Formula	Symmetry	Case	Method	Remark	Result
gas-phase dissociative electron attachment e⁻ + CrO2(OH)(OiPr) → CrO(OH)(OiPr)⁻ + O	-	-	r²SCAN-D4//ωB97X-D3(BJ)	not checked against measurements; the double hybrid and the other functionals disagree	thermodynamic threshold energy at 0 K 3.88 eV
the gas-phase ligand exchange Ti(CH3)2Cp2 + AlH3 → TiH(CH3)2Cp + AlH2Cp	-	-	r²SCAN-D4//ωB97X-D3(BJ)	not checked against measurements	enthalpy of the singlet transition state for step 2 of 2 relative to the separated reactants at 298 K 5.1 kJ mol⁻¹
Si dangling bond with N_3 back-bonding and an added F, near the Si3N4/GaN interface on the polar faces	-	N-face (000-1) GaN/a-Si3N4 interface 2, 1.0 Å into the Si3N4	TASK	one site in one model; one charge is only metastable; the glass itself may hold the carrier; a lower structure may be missing; the carrier is trapped on other atoms nearby; the same calculation in HSE06 missed its lab check	(+1/0) charge transition level above the VBM of GaN 0.01 eV
orthorhombic AlCu3	Pmmn, #59	isolated [010] nanowire with a diameter of 0.6 nm, made, 12-atom periodic unit of composition Al3Cu9, a shorter than b	DFT-r2SCAN	partly reconstructed from the ideal cut	density of states at the Fermi level 0.508 states/(eV atom)
polar orthorhombic Hf0.5Zr0.5O2 (space group 29) with cation-site Sc at 12.5% and compensating O vacancies on 3.12% of the O sublattice	-	in-plane lattice fixed to the polar phase's (111) plane at +2% biaxial strain, most stable orientation of this phase, one Hf14Zr14Sc4O62 special quasirandom structure	DFT-PBEsol	not checked against measurements; the best-oriented polar phase is strongly distorted	shortest axis of the pseudocubic unit cell 5.079 Å; b_pc (a_pc ≤ b_pc ≤ c_pc) 5.106 Å; max(a_pc, b_pc, c_pc) 5.246 Å
gas-phase dissociative electron attachment e⁻ + NbCl4(OiPr) → NbCl4 + OiPr⁻	-	-	ωB97M-V//ωB97X-D3(BJ)	not checked against measurements	thermodynamic threshold energy at 0 K 1.54 eV
reaction Cu(CF3C(O)CC(CF3)O)(hfac)* → Cu(hfac)* + CF3C(O)CC(CF3)O* on Al/Cu-terminated θ-CuAl2(101)	-	hfac: hexafluoroacetylacetonate	harmonic transition-state theory on rev-vdW-DF2	this method missed its lab check on barriers; the surface itself rearranges	log10 of the rate constant of the forward reaction in s⁻¹ at 200 °C 9.6; log10 of the rate constant of the forward reaction in s⁻¹ at 300 °C 10.1; log10 of the rate constant of the forward reaction in s⁻¹ at 400 °C 10.5
R3m InGaZnO4 with 25% of the Zn atoms replaced by Sb (3.1×10²¹ cm⁻³)	-	crystal with separate Ga and Zn layers, periodic neutral impurities, cell held at the host r2SCAN lattice, point group 1 at the dopant, SOC neglected	HSE06 on r²SCAN geometries	not checked against measurements; the host is distorted throughout the cell; another form is close in energy, and other methods may prefer it	E_F − E_CBM of the pure host at equal electron concentration with a homogeneous compensating background charge 2.116 eV
bare rutile TiO2(110)	-	ligand transfer O* + BF3 → O-BF2* + F*, which hands F to a top Ti atom (originally bonded to 5 O), 1.15 nm² cell	r²SCAN+rVV10	not checked against measurements; no saddle was found; sensitive to the slab's thickness; the barrier from the intact adsorbed state is unknown	barrier height measured from the initial state of the reaction path 0.00 eV
orthorhombic Si2Ti	Fddd, #70	random substitution of titanium by vanadium, concentration 9% on the titanium sublattice, 2.9 per 100 sites overall	r²SCAN on PBEsol geometries	-	approximate Ti share of the projected DOS at the Fermi level 74 %; approximate Si share of the projected DOS at the Fermi level 17 %; approximate V share of the projected DOS at the Fermi level 9 %
splitting of SiHN(CH3)2* into N(CH3)2* and SiH* on the scandium/silicon-terminated (010) face of ScSi (c the shortest axis, b the longest)	-	-	optB88-vdW//rev-vdW-DF2	the same calculation in rev-vdW-DF2 missed its lab check	barrier height from the adsorbed reactant to the transition state 0.32 eV
polar orthorhombic (Pca21) Hf0.5Zr0.5O2 with Gd on 12.5% of the cation sites and compensating vacancies on 3.12% of the O sites	-	clamped to the polar phase's (001) plane at +2% biaxial strain, in its own lowest orientation, one quasi-random Hf14Zr14Gd4O62 cell	r²SCAN+rVV10	not checked against measurements	ΔE vs. polar Pca21 film -16.4 meV per formula unit
gaseous BMe2(NH3)	-	name: amminedimethylboron	G0W0@ωB97X-D3(BJ)//ωB97X-D3(BJ)	not checked against measurements	electron binding energy of occupied level 7, numbered downward from the highest with degenerate levels taken together 16.6 eV; electron binding energy of occupied level 8, numbered downward from the highest with degenerate levels taken together 18.7 eV; electron binding energy of occupied level 9, numbered downward from the highest with degenerate levels taken together 21.3 eV; electron binding energy of occupied level 10, numbered downward from the highest with degenerate levels taken together 22.0 eV; electron binding energy of occupied level 11, numbered downward from the highest with degenerate levels taken together 30.1 eV
4H-CSi	-	aluminum–fluorine complex (Al_Si–F_i), at the h site of Si, total magnetic moment 1 μ_B for q = -1 and 0 μ_B for q = -2	DD-r²SCAN	one charge is never the lowest (negative U); the pair isn't bound at some charges; from an extrapolated curve; such barriers missed their lab check, and real ones can be far lower	activation barrier for capture of an electron at charge -1, Marcus model 0.43 eV; classical activation energy for hole capture at charge -2, from the CC diagram 0.18 eV; E_b (Marcus), hole capture, q = -2 0.03 eV
Si-N bond breaking by H2O (aqueous, Si3N4 cluster model SiF3-NHSiF3)	-	in neat water with 3 additional explicit waters, associative route	LC-ωPBE-D3(BJ)/SMD//B3LYP-D4	this method missed its lab check	Gibbs free energy of association of the separated reactants into the reactant complex at 25 °C 15.6 kJ mol⁻¹; G_rel of the 1st TS (forming Si–O bond, 25 °C, zero at separated reactants) 26.0 kJ mol⁻¹; Gibbs free energy of the first intermediate (adduct) relative to the separated reactants at 25 °C -16.5 kJ mol⁻¹; relative free energy at 25 °C of the adduct formed as the second intermediate, with the sum of the isolated reactants set to zero -21.2 kJ mol⁻¹; G(TS3, 2 H transfers) − ΣG(isolated reactants) at 25 °C 10.8 kJ mol⁻¹; Gibbs free energy of the third intermediate (adduct) relative to the separated reactants at 25 °C -9.7 kJ mol⁻¹
amorphous Ga-Zn oxide (Ga:Zn = 1:1)	-	O atom (neighbours Ga at 1.85 Å (which has 3 O), Ga at 1.87 Å (4 O), Zn at 1.94 Å (4 O); 2.4 Å from the defect) at an O vacancy with one H 3.2 Å away (charge 0; as H on metal; the missing O was bonded to 2 Ga and 1 Zn; the metals nearest to the vacant site are Ga at 1.6 Å, Zn at 1.7 Å, Zn at 2.6 Å, Ga at 3.1 Å and Ga at 3.2 Å)	DFT-r2SCAN	a learned potential made the glass; this form is never the stable one in HSE06	s-projected atomic spin population (PAW sphere) 0.002 electrons; p-orbital spin population in the atom's PAW sphere 0.038 electrons
second intermediate in the aqueous cleavage of the Ge-Ge bond of Ge(OGeH3)2(GeH3)-GeH3 (a cluster model of germanium under its native oxide) by water	-	3 further explicit waters, in pure water, associative path; at this point: with the bond broken and a new group on the center	ωB97M-V/SMD//B3LYP-D4	-	net atomic charge of the germanium centre from intrinsic atomic orbitals 1.31 e; leaving Ge atom charge (IAO) -0.38 e
AlH2Cp adsorbed on Al-terminated NiAl(100)	-	-	r²SCAN+rVV10//rev-vdW-DF2	the same calculation in rev-vdW-DF2 missed its lab check on binding energies; an adsorbate's ring lies on the surface, and has nearly left its metal	adsorption Gibbs free energy ΔG_ads(T, p) at T = 200 °C and p = 10 Pa, harmonic approximation -2.24 eV; adsorption Gibbs free energy ΔG_ads(T, p) at T = 300 °C and p = 10 Pa, harmonic approximation -1.91 eV; adsorption Gibbs free energy ΔG_ads(T, p) at T = 400 °C and p = 10 Pa, harmonic approximation -1.59 eV
a bilayer of WSiGeN4 (N-Ge-N-W-N-Si-N from the bottom) on WSi2N4 with its upper layer shifted 1/6 of the cell's long diagonal from AbBcBbA AcCbCcA stacking	-	sites lettered from the bottom, anions in capitals, strained to a common lattice, AbBcBbA BaAcAaB is at 1/3	r²SCAN+rVV10	not checked against measurements	stacking energy relative to AbBcBbA BaAcAaB 55.60 meV per unit cell; van der Waals gap (distance between facing atomic planes) 3.173 Å; change in electrostatic potential from the bottom vacuum to the top vacuum 556.7 mV
wurtzite AlN	P63mc	Cr on Al's site, neutral, 3 unpaired electrons, 1e20 defects/cm³, 300 K, relaxation-time approximation	r²SCAN + T-matrix and Boltzmann transport	this method missed its lab check; leaves out scattering by the defect's spin or reorientation	frequency at which the cumulative κ_L reaches 50% of its total 4.4 THz; phonon mean free path (MFP) at which cumulative κ reaches 50% of the total 97 nm
stibnite S3Sb2	-	lithium in an interstitial position, using elemental reference phases for the atomic chemical potentials	rev-vdW-DF2 with HSE06 band edges	a lower state may be missing; not checked against measurements	defect formation enthalpy with the Fermi energy at midgap -1.71 eV; lowest-formation-energy charge state at midgap 1 e
Zr adatom on Al(111)	-	-	RPBE	the same calculation in r2SCAN+rVV10 missed its lab check on barriers	minimum activation energy for surface diffusion by hopping 0.089 eV
an extra Ga atom in amorphous La2Si2O7	-	charge +1, Fermi level at mid-gap, mean over cells' lowest sites	DFT-r2SCAN	not checked against measurements; a learned potential made the glass	solution energy with bulk gallium as the reference state 0.39 eV; solution energy relative to an isolated Ga atom -2.45 eV
As2Se3 with an amorphous structure	-	reaction As-Se + HCl → As-Cl + H-Se of one molecule with one As-Se bond, single typical site: bond length 2.41 Å, As under attack with 3 Se neighbors, departing Se with 2 As neighbors and a bond angle of 93°	r²SCAN+rVV10	barely checked against measurements; a learned potential made the glass; probably about 0.2 eV too low, to judge by coupled cluster on molecules; the highest of 2 saddles	energy of the transition state with respect to the separated reactants (free molecule and glass) 0.97 eV
amorphous mixed oxide of indium, gallium and zinc in the atomic proportions 2:1:1	-	Ga atom (neighbours O at 1.86, 1.87, 1.95, 1.95 and 1.97 Å; nearest metal In at 2.95 Å; 5.31 Å from the defect) at an O vacancy with one H 2.4 Å away (charge 0; as H on metal; the missing O was bonded to 1 In and 2 Ga; the metals nearest to the vacant site are In at 1.8 Å, In at 2.4 Å, Ga at 2.6 Å, Zn at 3.0 Å and Ga at 3.5 Å)	LAK on r²SCAN geometries	not checked against measurements; a learned potential made the glass; the isotropic part lacks core polarization; this form is never the stable one in HSE06	isotropic component of the ⁶⁹Ga hyperfine coupling tensor 24.7 MHz; principal value of A(⁶⁹Ga) with the smallest magnitude 23.2 MHz; ⁶⁹Ga hyperfine principal value (intermediate in magnitude) 23.4 MHz; ⁶⁹Ga hyperfine tensor eigenvalue of greatest magnitude 27.5 MHz
Si-N bond breaking by H2O (aqueous, Si3N4 cluster model SiF3-NHSiH3)	-	in neat water with 6 additional explicit waters, associative route	ωB97M-V/SMD//B3LYP-D4	this method missed its lab check; the vibrations don't confirm a saddle	electronic energy of the first transition state (Si–O bond formation with hydrogen transfer) with respect to the isolated reactants -18.2 kJ mol⁻¹
aqueous AlCl2(H2O)-NH2 + HCl reaction (Al–N cleavage, AlN cluster model)	-	pathway with the new ligand coordinating to the metal first, 3 additional explicit waters, preformed etchant complex at 1 mol/L	r²SCAN-D4/SMD//B3LYP-D4	this method missed its lab check; includes the metal's uptake of water; the metal may hold too few waters	Gibbs free energy of association of the separated reactants into the reactant complex at 25 °C -41.0 kJ mol⁻¹; G_rel of the 1st TS (forming Al–Cl bond, 25 °C, zero at separated reactants) 6.1 kJ mol⁻¹; intermediate free energy referenced to the free reactants (bond not yet broken, entering group other than water bonded to the metal, 25 °C) -11.9 kJ mol⁻¹; free energy of the second transition state (Al–N bond breaking and hydrogen transfer) with respect to the isolated reactants at 25 °C 48.1 kJ mol⁻¹; Gibbs free energy change from the separated reactants to the product complex at 25 °C -19.1 kJ mol⁻¹
diffusion of the Ni vacancy along the (101) twin boundary in MnP-type NiSi	-	-	DFT-r2SCAN	not checked against measurements	migration energy barrier in the [010] direction 0.61 eV; migration energy barrier in the [-101] direction 1.19 eV; minimum migration barrier over directions, relative to the bulk value -1.51 eV; migration barrier in the easiest direction minus the bulk's, plus the segregation energy -1.76 eV
Ir adatom on Ag(110)	-	-	transition-state theory on RPBE with r²SCAN+rVV10's prefactor	the same calculation in r2SCAN+rVV10 missed its lab check on barriers; the adatom is metastable, as it's lower once it enters or rearranges the surface; functionals disagree on its spin; the prefactor is assumed, and may be tenfold off; only a scale, as the barrier is under 3 kT	k_ex per path, adatom ↔ surface atom (T = 400 °C) 1.7e+11 s⁻¹
La2Si2O7 with an amorphous structure	-	reaction La-O + H2 → La-H + H-O of one molecule with one La-O bond, at a 2.43 Å La–O bond taken as representative, attacked La coordinated to 8 O, leaving O to 1 Si and 2 La at angles of 108° and 157° to the bond, FS	r²SCAN+rVV10	a learned potential made the glass; other bonds change too; the attacked bond doesn't fully break	La–O distance for the scissile bond (attacked to departing atom) 2.70 Å; interatomic distance from the attacked La center to the attacking H of the reacting molecule 2.10 Å; H–H separation between the attacking and transferring atoms of the molecule 2.11 Å; leaving O–transferred H separation 1.00 Å
Sb-substituted α-Ga2O3 (R-3c) ([Sb] = 2.6×10²¹ cm⁻³, 6.25% of Ga sites)	-	periodic neutral impurities, r2SCAN lattice of the undoped host, spin-orbit coupling neglected	LAK on r²SCAN geometries	not checked against measurements	calculated E_C − E_V of the undoped host 3.833 eV; calculated minimum filled-to-empty band gap E_gap of the doped material across the Brillouin-zone sampling points 1.726 eV
HCOOH* → CHOH* + O* on Mo(321) precovered with 2.7 CH2CHCH2/nm²	-	surface cell area 1.11 nm²	r²SCAN+rVV10//rev-vdW-DF2	the same calculation in rev-vdW-DF2 missed its lab check on clean surfaces' barriers	barrier height from the adsorbed reactant to the transition state 0.28 eV; reverse activation barrier from the separately adsorbed products 1.26 eV; TS energy shift, covered minus clean surface, gas-referenced 0.01 eV